Simulation summary

TiVW2 (space group P2/m); DFT (PBE); frequency of the lowest Γ-point optical mode (negative values denote imaginary frequencies) 126.0 1/cm
AlB2-type tantalum diboride, +1.5% (0001) biaxial strain; DFT (PBE); frequency of the lowest Γ-point optical mode (negative values denote imaginary frequencies) 386.6 1/cm
ZrPdS4 (space group P2/m), +2.4% biaxial strain in the (100) plane; r2SCAN+rVV10; frequency of the lowest Γ-point optical mode (negative values denote imaginary frequencies) -63.33 1/cm
tetragonal Zr2GeO6 (space group I4/mmm); SevenNet-l3i5 (machine-learned potential); frequency of the lowest Γ-point optical mode (negative values denote imaginary frequencies) -212.2 1/cm
cubic NiSi2 (nickel disilicide) (space group Fm-3m), -1.5% (001) biaxial strain; GFN1-xTB (tight binding); frequency of the lowest Γ-point optical mode (negative values denote imaginary frequencies) 142.1 1/cm
trigonal SnPb3C4 (space group P3m1); MACE-MPA-0 (machine-learned potential); frequency of the lowest Γ-point optical mode (negative values denote imaginary frequencies) 42.58 1/cm
cuprite-type silver(I) oxide; BLYP; frequency of the lowest Γ-point optical mode (negative values denote imaginary frequencies) 27.24 1/cm
hexagonal GaAs (gallium(III) arsenide) (space group P6_3/mmc), in the AlAs lattice; DFT (PBEsol); frequency of the lowest Γ-point optical mode (negative values denote imaginary frequencies) 101.1 1/cm
MoTe2, sheet; RPBE; frequency of the lowest Γ-point optical mode (negative values denote imaginary frequencies) 112.2 1/cm
chalcopyrite copper aluminium diselenide, +3% (001) biaxial strain; DFT (PBEsol); frequency of the lowest Γ-point optical mode (negative values denote imaginary frequencies) 58.46 1/cm
YAl4N5 (space group R-3m); PET-OMat-S (machine-learned potential); frequency of the lowest Γ-point optical mode (negative values denote imaginary frequencies) 105.3 1/cm
RuCoNi2Si8 (space group P4mm); PET-OMat-S (machine-learned potential); frequency of the lowest Γ-point optical mode (negative values denote imaginary frequencies) 93.81 1/cm
hexagonal Mg10ZnPb (space group P-62m); PET-OMat-S (machine-learned potential); frequency of the lowest Γ-point optical mode (negative values denote imaginary frequencies) 45.84 1/cm
trigonal YbMg2SbBi (space group P3m1); DFT (PBE); frequency of the lowest Γ-point optical mode (negative values denote imaginary frequencies) 63.30 1/cm
monoclinic H2InTiO4 (space group Pm); MACE-MPA-0 (machine-learned potential); frequency of the lowest Γ-point optical mode (negative values denote imaginary frequencies) 134.2 1/cm
TiCoCuAl (space group P4mm); DFT (PBE); frequency of the lowest Γ-point optical mode (negative values denote imaginary frequencies) 141.3 1/cm
tetragonal ordered Si0.25Ge0.75 (space group P-4m2), +1.2% (001) biaxial strain; DFT (PBE); frequency of the lowest Γ-point optical mode (negative values denote imaginary frequencies) 85.61 1/cm
CoBi2GeO6 (space group R3); PET-OMat-S (machine-learned potential); frequency of the lowest Γ-point optical mode (negative values denote imaginary frequencies) 86.46 1/cm
tetragonal BaCdAsF (space group P4/nmm), under uniaxial strain of +1% in the [001] direction; DFT (PBEsol); frequency of the lowest Γ-point optical mode (negative values denote imaginary frequencies) 57.92 1/cm
hexagonal AgIn (space group P-6m2); MACE-MPA-0 (machine-learned potential); frequency of the lowest Γ-point optical mode (negative values denote imaginary frequencies) 65.85 1/cm
orthorhombic LuGaPAs (space group Pmm2), +0.8% (010) biaxial strain; DFT (PBEsol); frequency of the lowest Γ-point optical mode (negative values denote imaginary frequencies) 50.59 1/cm
rhombohedral NaCrSe2 (space group R-3m); DFT (PBEsol); frequency of the lowest Γ-point optical mode (negative values denote imaginary frequencies) 125.5 1/cm
InGaAl2P4 (space group P3m1); PW91; frequency of the lowest Γ-point optical mode (negative values denote imaginary frequencies) 56.21 1/cm
hexagonal CaPd5 (space group P6/mmm), +0.8% (0001) biaxial strain; DFT (PBEsol); frequency of the lowest Γ-point optical mode (negative values denote imaginary frequencies) 52.98 1/cm